crystal & space group & method & formation energy from the elements [eV per atom] \\
\hline
Ta2VC & P63/mmc & PBEsol & -0.22 \\
Ni3Zn3Al & R-3m & rev-vdW-DF2 & -0.29 \\